monoclinic Ga2O3, complex formed by a Zn atom occupying a Ga lattice site and a N atom occupying an O lattice site, charge +2, spin 1, on the Ga site with 4 O at a mean 1.84 Å and the O site with 3 Ga at a mean 1.91 Å, about C1 symmetry, nucleus: Ga with 5 O at 1.89 to 2.05 Å, 3.05 Å from the atom with the most spin; hybrid DFT (HSE06) (remark: the ground state is unsure; the isotropic part lacks core polarization); ⁶⁹Ga isotropic hyperfine coupling: 7.54 MHz; Ga-69 dipolar hyperfine constant A_dip (A∥ = A_iso + 2A_dip): 1.82 MHz
amorphous In-Zn oxide (In:Zn = 2:1), O atom (bonded to 4 In; 2.42 Å from the defect) at interstitial H (charge -1; as H on metal; nearest metals In at 1.8 Å, In at 2.1 Å, In at 2.4 Å, Zn at 3.0 Å and Zn at 3.1 Å); DFT (r2SCAN) (remark: such values missed their lab check; a learned potential made the glass; usually not the lowest form at this charge); C_Q(¹⁷O): 2.52 MHz; asymmetry parameter η of the electric field gradient tensor: 0.34
rutile GeO2 (P42/mnm), W on Ge's site, net spin 0 μB at charge +2 and 1 μB at charge +1; HISS (remark: such barriers missed their lab check, and real ones can be far lower); classical electron-capture energy barrier from the crossing of the configuration-coordinate curves, initial charge +2: 1.17 eV; Marcus barrier for conduction-band electron capture by the +2 charge state: 1.17 eV; hole capture barrier Eb (classical, CCD, initial charge state q = +1): 0.28 eV; Eb (Marcus), hole capture, q = +1: 0.25 eV
missing oxygen atom with 2 added hydrogen atoms near the interface of o-Hf0.5Zr0.5O2(100) on a-SiO2, in orthorhombic Hf0.5Zr0.5O2, 5.9 Å from interface 1; TASK (remark: one site in one model; the same calculation in HSE06 missed its lab check); (+2/0) charge transition level above the VBM of orthorhombic Hf0.5Zr0.5O2: 2.86 eV; (0/-1) charge transition level above the VBM of orthorhombic Hf0.5Zr0.5O2: 4.48 eV; (-3/-4) charge transition level above the VBM of orthorhombic Hf0.5Zr0.5O2: 5.19 eV
reaction Ir(Cp)* + O* → Ir(cyclo[CCHCHCHCH])* + OH* on Ir(211); harmonic transition-state theory on optB88-vdW//rev-vdW-DF2 (remark: the same calculation in rev-vdW-DF2 missed its lab check on barriers; an adsorbate's ring lies on the surface, and has nearly left its metal); log10 of the site-normalized backward rate constant in s⁻¹ at unit coverages, 300 °C: 4.7
initially clean Si(111)-(2×2) adatom–rest-atom surface after adsorption of 15.6 F atoms per nm², removal of one surface atom as SiF2(g), cell area 1.53 nm²; HSE06//r²SCAN+rVV10 (remark: not checked against measurements; a rebuilt layer, which a real surface needn't reach; an upper bound); energy cost of removal at the easiest site found, with any ligands abstracted from the surface: 1.76 eV
BP (F-43m) with Sn on 6.25% of the B sites (2.7×10²¹ cm⁻³), periodic array of neutral dopants, at the undoped r2SCAN lattice, no spin-orbit coupling; HSE06 on r²SCAN geometries (remark: not checked against measurements); Fermi level position above the CBM (pristine host, same electron density, compensating jellium): 0.486 eV
AlN, complex formed by a Zn atom occupying an Al lattice site and a Zn atom occupying an Al lattice site, charge -1, spin 1/2, about Cs symmetry, nucleus: N with 4 Al at 1.88 to 1.90 Å, 2.95 Å from the atom with the most spin, mean of 2 alike; DD-PBE0 on HSE06 geometries; isotropic hyperfine parameter A_iso of ¹⁴N: 0.87 MHz; dipolar hyperfine coupling T of ¹⁴N (A∥ = A_iso + 2T): 1.13 MHz; CQ(¹⁴N): 0.11 MHz; N↑ − N↓ in the atom's Voronoi cell: 0.018 electrons